{"compound": "CoAuIn2", "space_group": "Cmmm", "method": "LDA", "remark": "doubtful: it includes the strain energy of another functional's geometry", "E_form [eV atom⁻¹]": 0.01}
{"compound": "Ta3Ge4Si2", "space_group": "C2, #5", "method": "PBEsol", "E_form [eV atom⁻¹]": -0.39}
{"compound": "PbSnO2", "space_group": "Pmm2, #25", "method": "MACE-MPA-0 (machine-learned potential)", "remark": "doubtful: it includes the strain energy of another functional's geometry", "E_form [eV atom⁻¹]": -1.34}
{"compound": "GaAlO3", "space_group": "Cm, #8", "method": "MACE-MPA-0 (machine-learned potential)", "E_form [eV atom⁻¹]": -2.57}
{"compound": "HfTaSe2Te2", "space_group": "Pm, #6", "system": "atomically thin sheet, 1L nanosheet", "method": "PBE+D3(BJ)", "E_form [eV atom⁻¹]": -0.66}
{"compound": "Ta2W2CN3", "space_group": "P3m1, #156", "method": "PBEsol", "E_form [eV atom⁻¹]": -0.74}
{"compound": "Mn2FeNi", "space_group": "P4/mmm", "method": "r2SCAN", "remark": "doubtful: it includes the strain energy of another functional's geometry", "E_form [eV atom⁻¹]": -0.02}
{"compound": "NaCl-type LuBi", "method": "optB86b-vdW", "remark": "doubtful: it includes the strain energy of another functional's geometry", "E_form [eV atom⁻¹]": -0.73}
{"compound": "WTe2", "space_group": "Pmn21, #31", "system": "atomically thin sheet, 1L nanosheet", "method": "SevenNet-l3i5 (machine-learned potential)", "remark": "doubtful: it includes the strain energy of another functional's geometry", "E_form [eV atom⁻¹]": -0.13}
{"compound": "HfZrSn2S8", "space_group": "Pm, #6", "system": "atomically thin sheet, 1L nanosheet", "method": "optB88-vdW", "remark": "doubtful: it includes the strain energy of another functional's geometry", "E_form [eV atom⁻¹]": -1.01}
{"compound": "Fe4Ni", "space_group": "Fmmm, #69", "method": "PBEsol", "remark": "doubtful: it includes the strain energy of another functional's geometry", "E_form [eV atom⁻¹]": 0.03}
{"compound": "Ca2PbO4", "space_group": "Pbam, #55", "method": "PBE+D3", "E_form [eV atom⁻¹]": -2.18}
{"compound": "Sn3ZnO4", "space_group": "Amm2", "method": "PBE+D3(BJ)", "E_form [eV atom⁻¹]": -1.27}
{"compound": "NaAsF6", "space_group": "Fm-3m, #225", "method": "PBEsol+D3", "E_form [eV atom⁻¹]": -2.28}
{"compound": "Mg2CdZn3O6", "space_group": "Cm, #8", "method": "MACE-MPA-0 (machine-learned potential)", "E_form [eV atom⁻¹]": -1.89}
{"compound": "In4GaAlAs6", "space_group": "Cm, #8", "method": "PET-OMAD-S (machine-learned potential)", "E_form [eV atom⁻¹]": -0.24}
{"compound": "TiSnS2Se2", "space_group": "C2/m, #12", "method": "PBE+rVV10L", "remark": "doubtful: it includes the strain energy of another functional's geometry", "E_form [eV atom⁻¹]": -0.75}
{"compound": "InGaSSe", "space_group": "R3m, #160", "system": "atomically thin sheet, 1L nanosheet", "method": "PET-OMAD-S (machine-learned potential)", "remark": "doubtful: it includes the strain energy of another functional's geometry", "E_form [eV atom⁻¹]": -0.50}
{"compound": "ScCuTe2", "space_group": "P3m1, #156", "method": "PBE", "E_form [eV atom⁻¹]": -0.76}
{"compound": "VS2", "space_group": "P-3m1, #164", "method": "PW91", "remark": "doubtful: it includes the strain energy of another functional's geometry", "E_form [eV atom⁻¹]": -0.96}
{"compound": "ZnSc2Se4", "space_group": "Fd-3m, #227", "method": "PBE", "remark": "doubtful: it includes the strain energy of another functional's geometry", "E_form [eV atom⁻¹]": -1.40}
{"compound": "HfW", "space_group": "Cmmm, #65", "method": "MACE-MPA-0 (machine-learned potential)", "E_form [eV atom⁻¹]": 0.15}
{"compound": "Si9C", "space_group": "R3m", "method": "PET-MAD-S 1.6 (machine-learned potential)", "E_form [eV atom⁻¹]": 0.19}
{"compound": "Ge2Sc2S5", "space_group": "P-3m1, #164", "method": "PET-MAD-S 1.6 (machine-learned potential)", "remark": "doubtful: it includes the strain energy of another functional's geometry", "E_form [eV atom⁻¹]": -1.27}